Calculated properties

| Crystal | Space group | Case | Theory | Remark | Result | observed |
|---|---|---|---|---|---|---|
| tetragonal Cu₂ZnSnS₄ | I4̄, #82 | - | DFT-PBE | - | unit-cell edge length a 5.470 Å; c-axis lattice parameter 10.94 Å | a = 5.411, c = 10.831 Å (powder, XRD) |
| MgPb | Pmma | (100) surface, 13.3 Å film | DFT (LDA) | doubtful: it includes the strain energy of another functional's geometry | surface energy 0.56 J/m2 | - |
| zinc-blende ScN | F-43m | - | r2SCANh | - | calculated band-gap energy 3.54 eV | ScN (Fm-3m): band gap = 0.9 eV |
| orthorhombic Ti₄CN(100) | Cmmm, #65 | 3.5 Å thick film | DFT-PBEsol | - | mean density of states in a window of roughly ±0.2 eV centred on EF 0.995 states/eV per atom | - |
| orthorhombic TaNbP₂ | Pmm2, #25 | - | SevenNet-0 (machine-learned potential) | without LO-TO splitting | highest phonon wavenumber at q = 0 (without LO–TO splitting) 321 1/cm | - |
| BaSrLiReO6 | F-43m | Tc substituting for Re, 1 in 4 | DFT-PBE | - | unit-cell edge length a 8.063 Å; doped-site bond distance d_avg, averaged over the 6 nearest neighbours 1.887 Å; volume change per atom -0.443 % | - |
| NaBi | - | (110) film, about 7 Å thick ({100} on the underlying cubic axes), with Rb for the outermost Na | DFT-PBE | - | E_vac − EF 2.24 eV | - |
| trigonal Sn₂S₂SeTe | P3m1, #156 | substitutional Bi on the Te site, -2% biaxial strain in the (0001) plane (indexed on the ordered cell), 1 in 4 | PET-OMat-S (machine-learned potential) | doubtful: it includes the strain energy of another functional's geometry | substitution energy -0.18 eV | - |
| LuScSi2O7 | C2 | - | DFT-PBE | - | formation energy -3.23 eV/atom | - |
| rock-salt ScSb | Fm-3m | (001) surface, 8.8 Å film | DFT-PBE | - | E_vac − EF 4.13 eV | - |
| rhombohedral LiFeO₂(112̄0) | R3̄m, #166 | 8.4 Å thick film | DFT-r2SCAN | doubtful: it includes the strain energy of another functional's geometry | surface energy 1.36 J/m2 | - |
| triclinic In₆AlPAs₆ | P1, #1 | - | DFT-r2SCAN | - | unit-cell edge length a 4.248 Å; cell length b 7.364 Å; c-axis lattice parameter 12.76 Å | - |